Computed values

Co(acac)2 adsorbed on α-cristobalite SiO2(101) with 4.9 single silanols per nm² (molecular adsorption, coverage 0.61 nm⁻²) was studied in r²SCAN+rVV10, where its net Bader charge on the adsorbate equals 0.08 e, its vacuum level shift on adsorption equals -0.65 eV and its magnitude of the adsorbate's Hirshfeld spin moment equals 2.99 μB.
CH$_{4}$ on hydroxylated anatase TiO$_{2}$(001) with 4.7 terminal OH per nm² (molecular adsorption, coverage 0.78 nm⁻²) was studied in rev-vdW-DF2//r²SCAN+rVV10 (remark: not checked against measurements; the real surface's reconstruction is left out), where its adsorption energy (negative if bound) equals -0.15 eV.
Within CCSD(T)//ωB97X-D3(BJ), dissociative electron attachment to gas-phase GaCl(OH) producing GaCl⁻ and OH (remark: not checked against measurements) is found to have a thermochemical threshold energy at 0 K of 1.88 eV.
CH$_{3}$NHCCH* → CH$_{3}$NCCH* + H* on Al/Co-terminated CoAl(110) was studied in harmonic transition-state theory on r²SCAN+rVV10//rev-vdW-DF2 (remark: the same calculation in rev-vdW-DF2 missed its lab check on barriers; the slab's lower magnetic state isn't used), where its log10 of the forward rate constant in s⁻¹ (200 °C) equals 5.6, its log10 of the forward rate constant in s⁻¹ (300 °C) equals 6.8, its log10 of the forward rate constant in s⁻¹ (400 °C) equals 7.7, its log10 of the backward rate constant in s⁻¹ (300 °C, per site at unit coverages) equals 5.0 and its log10 of the reaction probability per collision from the gas (300 °C) equals 0.0.
the third transition state in the aqueous cleavage of the Si-O bond of Si(OH)2-O in the ring Si(OH)2O(Si(OH)2O) (a cluster model of strained SiO2) by water (helped by H3PO4) (3 further explicit waters, etchant at 1 mol/L, associative path; at this point: Si-O breaks and H transfer) was studied in B3LYP-D4/C-PCM, where its Si-O distance (bond to the leaving group) equals 2.089 Å and its magnitude of the imaginary frequency equals 197 cm-1.
an interstitially incorporated O$_{2}$ molecule in amorphous indium-gallium oxide (In:Ga molar ratio of 1:5) (site beside a cavity, triplet O$_{2}$ when q = 0, metal-bonded through only one O, O–Ga bond length 2.34 Å) was studied in hybrid DFT (HSE06) (remark: a learned potential made the glass; not checked against measurements, and a related check on crystals missed; one site in one model), where its transition level below conduction band (0/-2) equals 1.07 eV, its transition level below conduction band (0/-1) equals 1.44 eV and its transition level below conduction band (-1/-2) equals 0.70 eV.
The Si$_{\mathrm{i}}$ defect in NbSi$_{2}$ (P6$_{2}$22, hexagonal) was studied in RPBE + transition-state theory with r²SCAN vibrations (remark: the same calculation in r2SCAN missed its lab check on diffusion in compounds), where its log10 of the defect's own diffusion coefficient in cm²/s at 300 °C (in the basal plane) equals -6.0.
An O atom (bonded to 3 Ga; 3.72 Å from the defect) at interstitial H (charge -1; as a hydroxyl; nearest metals Ga at 2.6 Å, Ga at 2.6 Å, Ga at 2.8 Å, Ga at 2.9 Å and Ga at 3.1 Å) in Ga$_{2}$O$_{3}$ in the amorphous phase was studied in DFT (r2SCAN) (remark: not checked against measurements; a learned potential made the glass; metals trap two of the electrons, and in HSE06 such forms are almost never as stable as charge +1; includes a lasting rearrangement of the glass; without the cell's charged background, about 0.2 eV higher per unit of positive charge; with the core hole its sign may differ), where its initial-state O 1s binding-energy shift (relative to its element's mean in the defect-free film) equals 0.18 eV and its initial-state O 1s binding-energy shift (relative to the same atom without the defect) equals 0.12 eV.
Within r²SCAN+rVV10, the reaction C2F3O2* + H* → CF3COOH at a full inhibitor layer of CF3COOH (bound by CF3COOH + OH* → C2O2F3* + H2O; 4.2 per nm²) on amorphous HfO2 with 6.7 OH per nm² (1.19 nm² cell) (remark: one patch of a glass that a learned potential made) is found to have a lower bound on the transition state's imaginary frequency of 103 cm-1 and a zero-point correction to the activation barrier of -0.01 eV.
Within LAK on r²SCAN geometries, an O atom (bonded to 2 In and 1 Ga; 2.21 Å from the defect) at an O vacancy (charge 0; the missing O was bonded to 2 In and 1 Ga; nearest metals In at 1.5 Å, In at 1.8 Å, Ga at 1.9 Å, Ga at 3.5 Å and In at 3.6 Å) in amorphous In-Ga oxide (In:Ga = 2:1) (remark: such values missed their lab check; a learned potential made the glass) is found to have a quadrupole coupling C_Q of ¹⁷O of -3.32 MHz.
gaseous AlFI⁻ (anion of: fluoroiodoaluminium) was studied in ωB97M-V//ωB97X-D3(BJ), where its ground-state spin multiplicity equals 1.
interstitial H in amorphous In-Ga-Zn oxide (In:Ga:Zn = 3:1:2) (168-atom sample no. 1) was studied in HSE06 (relaxed in HSE06) (remark: a learned potential made the glass; not checked against measurements; the RPA puts such levels lower in energy), where its transition level below conduction band (+1/-1, between each charge's most stable site, counting only the hydride at -1) equals -1.09 eV and its transition level below conduction band (+1/-1, between each charge's most stable site) equals -0.96 eV.
an O vacancy holding two H in amorphous InGaZnO4 (mean over sites, Fermi level at the conduction band minimum, against ½O2 and ½H2) was studied in HSE06 (relaxed in HSE06) (remark: a learned potential made the glass; not checked against measurements; some of its traps are shallow in r2SCAN, and may ionise in a larger cell), where its formation energy (charge 0) equals 3.81 eV.
An O atom (bonded to 2 In and 1 Ga; 3.97 Å from the defect) at interstitial H (charge +1; as a hydroxyl; nearest metals Ga at 2.4 Å, In at 2.5 Å, Zn at 2.8 Å, Ga at 2.9 Å and In at 3.4 Å) in a-In–Ga–Zn–O with cation ratio In:Ga:Zn = 2:2:1 was studied in LAK on r²SCAN geometries (remark: such values missed their lab check; a learned potential made the glass), where its quadrupole coupling C_Q of ¹⁷O equals 5.51 MHz.
Within ωB97M-V/SMD//B3LYP-D4, H$_{3}$PO$_{4}$-induced Si–O bond rupture in aqueous solution for the borosilicate glass model SiF$_{3}$-OB(OH)$_{2}$ (explicit solvation by 3 further H2O, 1 mol dm⁻³ etchant, by an associative mechanism) (remark: this method missed its lab check; in ωB97M-V/SMD it lies below a neighboring minimum, so is no barrier from that side) is found to have a Gibbs energy of the first transition state relative to the separated reactants (Si-O forms, 25 °C) of 27.2 kJ/mol, a Gibbs energy of the third transition state relative to the separated reactants (H transfer, 25 °C) of 9.1 kJ/mol, a Gibbs energy of the fourth transition state relative to the separated reactants (H transfer, 25 °C) of 21.0 kJ/mol and a Gibbs energy of the fifth transition state relative to the separated reactants (Si-O breaks and H transfer, 25 °C) of 24.2 kJ/mol.
an oxidative-addition intermediate in the homogeneous gas reaction between RuCl2(CO)2 and H2 that produces RuH2Cl2(CO)2 (singlet, with both the reactant and the product bonds) was studied in PW6B95-D3(BJ)//ωB97X-D3(BJ) (remark: not checked against measurements), where its enthalpy at 298 K relative to the separated reactants equals -25.3 kJ/mol.
MoOCl4 adsorbed on a full inhibitor layer of aniline (bound by aniline → C6H6N* + ½ H2; 2.6 per nm²) on bare Mo(110) slab (in-plane cell area 1.54 nm²) was studied in transition-state theory on rev-vdW-DF2//r²SCAN+rVV10 (remark: not checked against measurements; each molecule is taken to wait as the bound ion; the adsorbed precursor is ionized, so this holds only at about one per cell; with estimated vibrations), where its Arrhenius activation energy of molecular desorption (400 °C) equals 2.08 eV, its log10 of the rate constant of molecular desorption in s⁻¹ (250 °C) equals -3.5, its log10 of the rate constant of molecular desorption in s⁻¹ (400 °C) equals 1.0 and its log10 of the rate constant of molecular desorption in s⁻¹ (550 °C) equals 3.8.
Within harmonic transition-state theory on RPBE//rev-vdW-DF2, CH$_{3}$CH$_{2}$OH* + F* → CH$_{3}$CH$_{2}$O* + HF* on Ir(111) (remark: a lower minimum lies just before the saddle) is found to have a log10 of the forward rate constant in s⁻¹ (200 °C, per site at unit coverages) of 13.0, a log10 of the forward rate constant in s⁻¹ (300 °C, per site at unit coverages) of 13.1 and a log10 of the forward rate constant in s⁻¹ (400 °C, per site at unit coverages) of 13.1.
Within DFT (PBEsol), Al-Ta co-doped Pbcn HfO$_{2}$ (12.5 cat.% Al, 12.5 cat.% Ta) (cell and ions relaxed to zero stress, single Hf$_{24}$Al$_{4}$Ta$_{4}$O$_{64}$ SQS cell) (remark: not checked against measurements) is found to have a shortest edge of the pseudocubic cell of 4.831 Å, a middle edge of the pseudocubic cell of 5.120 Å and a longest edge of the pseudocubic cell of 5.650 Å.
SrTiO$_{3}$ (Pm$\bar{3}$m, cubic) (Pm-3m perovskite, shear plane (110), shear direction [1$\bar{1}$0], all other stresses zero) was studied in RPBE (remark: the same calculation in r2SCAN missed its lab check; in r2SCAN the structure is unstable, or nearly so, even before it's strained; earlier instabilities weren't tested), where its ideal shear strength (first peak of the true stress) equals 17.6 GPa.
The reaction GeH4(g) + H* → GeH3* + H2(g) (exchange with a surface group; the molecule's Ge atom gives one of its own H atoms to the leaving group, and takes the surface's) at a surface Si atom that is rebonded to a step on stepped Si(001)-2x1:H surface, SB steps, rebonded edge structure (in-plane supercell area 4.73 nm²) was studied in r²SCAN+rVV10, where its zero-point correction to the activation barrier (from the adsorbed state) equals -0.11 eV, its zero-point correction to the transition-state energy (relative to the separated reactants) equals -0.09 eV, its zero-point correction to the adsorption energy before reaction equals 0.02 eV and its zero-point correction to the reaction energy (from the separated reactants to the separated products) equals -0.11 eV.
the gas-phase dissociation SiH3(NHMe)⁺ → SiH3⁺ + NHMe was studied in ωB97M-V//ωB97X-D3(BJ) (remark: not checked against measurements), where its dissociation energy at 0 K equals 3.45 eV.
Within transition-state theory on r²SCAN+rVV10, trimethylaluminium adsorbed on a full inhibitor layer of acetic acid (bound by AcOH → C2H3O2* + ½ H2; 7.4 per nm²) on bare W(110) (1.48 nm² cell) (remark: not checked against measurements; with estimated vibrations) is found to have a Arrhenius activation energy of molecular desorption (250 °C) of 1.31 eV, a log10 of the prefactor of molecular desorption in s⁻¹ (250 °C) of 19.3, a log10 of the rate constant of molecular desorption in s⁻¹ (150 °C) of 3.7, a log10 of the rate constant of molecular desorption in s⁻¹ (250 °C) of 6.7 and a log10 of the rate constant of molecular desorption in s⁻¹ (350 °C) of 8.7.
Within DFT (r2SCAN), a Si dangling bond (backed by three N) with added Br near the interface of SiO2 on Si3N4 (2.0 Å into the amorphous Si3N4 from interface 1) (remark: one site in one model; the site was built around H, so may be tight; a lower structure may be missing; not checked against measurements) is found to have a binding energy (positive if bound) relative to a free Br atom (charge 0 before and after) of 3.76 eV, a binding energy (positive if bound) relative to a free Br atom (Fermi level at the VBM of amorphous Si3N4) of 3.35 eV, a binding energy (positive if bound) relative to a free Br atom (Fermi level at mid-gap of amorphous Si3N4) of 3.76 eV and a binding energy (positive if bound) relative to a free Br atom (Fermi level at the CBM of amorphous Si3N4) of 2.42 eV.